Q: What does GGA-PBEsol give for Co4NiCu3 (R-3m)?
A: The volume is 10.8 Å^3/atom.